Calculated properties

HSE06 gives orthorhombic In₂AlN₃ in Cmc2₁ a calculated energy gap of 2.06 eV.

r²SCANh gives MgZrO3 in R-3 an ε(0) of 14.8.

HSE06 gives HgGa4As4Se in R3m a calculated smallest direct band-gap energy Eg,dir of 0.87 eV, a calculated band gap including spin-orbit coupling of 0.74 eV, a density of 5.93 g/cm^3 and an energy relative to competing phases of 7 meV per atom.

r2SCAN gives monoclinic AgIn₂AsS₂ in Cc a cell volume per atom of 26.0 Å³/atom.

r2SCAN predicts that a (001) slab of orthorhombic CsGdSiS₄ in P2₁2₁2₁ has a γ_surf of 0.16 J m-2.

r2SCAN gives Ta2Cr3Si in P63/mmc a rigidity modulus of 146 GPa and an elastic modulus (E) of 369 GPa.

r²SCAN+rVV10 gives a (041) slab of orthorhombic Ho₂Mg in Cmcm a γ_surf of 1.19 J m-2.

DD-RSH-CAM with spin-orbit coupling predicts that monoclinic Ag₂ZnSiO₄ in Pc has a calculated difference between the lowest direct and fundamental band gaps (E_dir − Eg) in DD-RSH-CAM of 0.10 eV.